Simulation summary

* AlSb (space group F-43m), cleavage on the (111) plane, cut between atomic planes 2.67 Å apart, with Al outermost on one side and Sb on the other: DFT (r2SCAN) (remark: on a k-mesh that may miss the band edges) calculated band-gap energy at an unrelaxed cleavage opening of 0.15 Å 1.53 eV, calculated band-gap energy at an unrelaxed cleavage opening of 0.3 Å 1.46 eV, calculated band-gap energy at an unrelaxed cleavage opening of 0.45 Å 1.35 eV, calculated band-gap energy at an unrelaxed cleavage opening of 0.6 Å 1.20 eV, calculated band-gap energy at an unrelaxed cleavage opening of 0.66 Å 1.13 eV, calculated band-gap energy at an unrelaxed cleavage opening of 0.8 Å 0.95 eV
* α-cristobalite SiO2(101) surface with 4.9 single silanol groups/nm², reaction In-O-H* + InMe3 → In-O-InMe2* + CH4 (next cycle's ligand exchange; following O-H* + InMe3 → O-InMe2* + CH4 and then O-InMe2* + H2O → O-InMe(OH)* + CH4 and then O-InMe(OH)* + H2O → O-In(OH)2* + CH4; the grafted In is bonded to one O and one OH of the surface), periodic cell with a 1.63 nm² cross section: rev-vdW-DF2//r2SCAN+rVV10 (remark: not checked against measurements; the reference surface relaxed to a lower form; the starting fragment isn't quite the equation's) ΔE_ads of the pre-reaction complex (negative when bound) -0.68 eV